Calculated properties

compound	space group	case	functional	remark	result
Sc2AuAl3	R-3m	neutral C interstitial, 24-atom cell	DFT (r2SCAN)	-	density of states within about 0.4 eV of the Fermi level 0.540 states/eV per atom
Fe<sub>4</sub>CoPt<sub>3</sub> (100)	I4/mmm	film thickness 5.6 Å	hybrid DFT (HSE06)	doubtful: the cells may be in different spin or electronic states, so their differences needn't come from the stated change	density of states within about 0.2 eV of the Fermi level 0.386 states/eV per atom; spin polarisation near the Fermi level -26.91 %; largest spin moment on one atom 3.534 μB
ordered In<sub>0.4</sub>Al<sub>0.6</sub>Sb (100)	I-4m2	film thickness 4.5 Å	hybrid DFT (HSE06)	-	ionization energy 5.31 eV
ordered Sc<sub>3</sub>Ga<sub>0.25</sub>Al<sub>0.75</sub>	P4/mmm	-	HISS	-	density of states within about 0.4 eV of the Fermi level 1.048 states/eV per atom
Ta<sub>2</sub>TiO<sub>6</sub>	P4<sub>2</sub>/mnm	neutral tantalum-on-titanium antisite defect, cell size N<sub>atoms</sub> = 36	r2SCAN+rVV10	-	density of states within about 0.4 eV of the Fermi level 0.226 states/eV per atom; spin polarisation near the Fermi level 21.65 %; net spin moment of the cell 0.856 μB; largest spin moment on one atom 0.569 μB
HfRh2Zn	P4/mmm	-	hybrid DFT (HSE06)	-	density of states within about 0.4 eV of the Fermi level 0.142 states/eV per atom
Sn<sub>5</sub>BiSb<sub>4</sub>	Fmmm	arsenic-on-tin substitution (next to 1 Bi and 5 Sb), 1/15 substitution	DFT (r2SCAN)	doubtful: the cell, or its vacuum, may be too small for this result	mean distance from the doped site to its 6 nearest neighbours 3.061 Å
KSnH	P2<sub>1</sub>/m	-	hybrid DFT (HSE06)	-	calculated band gap 0.87 eV
La<sub>3</sub>Mn<sub>2</sub>N<sub>5</sub>	Immm	-	PBEsol+SOC	not the ground state	net moment 0.39 μB/atom
Hf3ZrAl2	P-3m1	-	DFT-PBEsol	-	volume 19.5 Å³/atom
Au<sub>2</sub>SnSb	R3m	-	DFT-PBEsol	without LO-TO splitting	top optical phonon 126 cm-1
Y<sub>2</sub>Sc<sub>3</sub>InN<sub>6</sub>	Pmm2	neutral scandium self-interstitial, pure-element reservoirs, 24-atom supercell	SevenNet-0 (machine-learned potential)	-	defect formation energy 3.39 eV
YTlSeTe (11-20)	P-6m2	film thickness 6.3 Å	hybrid DFT (HSE06)	-	ionization energy 4.70 eV
Co5GeSi4	P4/m	-	DFT (r2SCAN)	-	volume 10.8 Å³/atom
Cd<sub>3</sub>S<sub>2</sub>Te	P6<sub>3</sub>mc	neutral cadmium-on-tellurium antisite defect, pure-element reservoirs, 48-atom supercell	MS1	doubtful: it includes the strain energy of another functional's geometry	defect formation energy 2.79 eV
RbKN4	C2/m	-	DFT (r2SCAN)	-	lattice constant a 7.738 Å; lattice constant b 4.496 Å; lattice constant c 7.757 Å; density 2.558 g/cm³; mean distance to the nearest neighbour 1.703 Å; β of the conventional cell 119.7 °
PtPdNi<sub>3</sub>	C2/m	gold-on-palladium substitution, 1/6 substitution	DFT (r2SCAN)	-	lattice constant a 8.472 Å; lattice constant b 2.659 Å; lattice constant c 11.44 Å; mean distance from the doped site to its 12 nearest neighbours 2.714 Å; change in volume per atom 0.693 %
InGaNAs	Cm	carbon-on-nitrogen substitution (next to 1 Ga and 3 In), 1/8 substitution	HSEsol	-	density of states within about 0.4 eV of the Fermi level 0.120 states/eV per atom
Sn<sub>2</sub>Se<sub>3</sub> (001)	Pnma	film thickness 7.1 Å	DFT (r2SCAN)	-	calculated band gap 1.00 eV
Fe<sub>4</sub>Co<sub>3</sub>Ni	R-3m	neutral vacant cobalt site (site 2 of 2), pure-element reservoirs, 32-atom supercell	DFT-PBEsol	-	defect formation energy 1.52 eV
BaPt<sub>2</sub>Ga<sub>2</sub>	-	(100)-oriented film, ~9 Å thick, outermost Ga replaced by In	DFT-PBEsol	-	work function 3.42 eV
HfSeTe	C2/m	arsenic-on-selenium substitution, 1/12 substitution	r2SCAN+D3(BJ)-ATM	-	density of states within about 0.4 eV of the Fermi level 0.162 states/eV per atom
B2 ScIr (110)	Pm-3m	film thickness 9.0 Å	HISS	-	calculated band gap 0.00 eV
Sr<sub>4</sub>Pd<sub>6</sub>Cu<sub>2</sub>SnSb<sub>7</sub>	P1	dopants on nearby sites	DFT (r2SCAN)	doubtful: the cells may differ in a second way, such as a distortion that only some of them made, so their differences needn't come from the stated change	interaction energy of the pair (negative for attraction) -0.071 eV
HfTiSnSe<sub>2</sub>S<sub>4</sub>	Cm	-	rev-vdW-DF2	-	energy of mixing from HfTiSnS6 and HfTiSnSe6 in the Cm structure -19.11 meV/atom
CaLa<sub>6</sub>Te<sub>8</sub>	I4/mmm	neutral calcium-on-lanthanum antisite defect, pure-element reservoirs, 30-atom supercell	DFT (LDA)	doubtful: it includes the strain energy of another functional's geometry	defect formation energy 0.04 eV
TaPtSSe<sub>3</sub>	P3m1	neutral selenium-on-sulfur antisite defect, pure-element reservoirs, 24-atom supercell	PET-MAD-S 1.6 (machine-learned potential)	doubtful: it includes the strain energy of another functional's geometry	defect formation energy 0.42 eV
WPt<sub>5</sub>Zn<sub>4</sub> (110)	P4/mmm	film thickness 7.9 Å	DFT (r2SCAN)	-	work function 4.82 eV
FePt<sub>2</sub>	-	(10-10)-oriented film, ~15 Å thick, outermost Fe replaced by Os	DFT-PBEsol	-	work function 5.04 eV
Sn<sub>3</sub>PbSi<sub>2</sub>	I-4m2	-	DFT-PBEsol	doubtful: it relaxed to a cell whose proportions differ from the given one's by over 8%	density of states within about 0.4 eV of the Fermi level 0.146 states/eV per atom
MnCu<sub>2</sub>Zn<sub>6</sub> (010)	C2/m	film thickness 3.8 Å	DFT-PBEsol	not the ground state	surface energy 1.36 J/m2
TaPt<sub>2</sub>S<sub>2</sub>Se<sub>4</sub>	P3m1	neutral sulfur-on-selenium antisite defect (site 2 of 4), cell size N<sub>atoms</sub> = 36	DFT (LDA)	-	density of states within about 0.4 eV of the Fermi level 0.272 states/eV per atom